Simulation summary

We ran PET-OMat-S (machine-learned potential) on a (010)-oriented C4 Hf1 Nb1 Ta2 surface (C2/m, #12) (6.3 Å thick) and found that its surface energy per unit area is 3.03 J m-2.
When a (11-20)-oriented Ga1 In2 P3 surface (P3m1, #156) (8.1 Å thick) is calculated with optB88-vdW (remark: doubtful: it includes the strain energy of another functional's geometry), the surface energy per unit area is 0.75 J m-2.
When the (110) surface of SiGeO4 (C2221) (10.0 Å film) is calculated with PBE (remark: doubtful: it includes the strain energy of another functional's geometry), the surface energy per unit area is 1.16 J m-2.
We ran PBE on a (100)-oriented Ge2 Hf1 Si2 Ti1 surface (C2, #5) (4.4 Å thick) and found that its surface energy per unit area is 1.25 J m-2.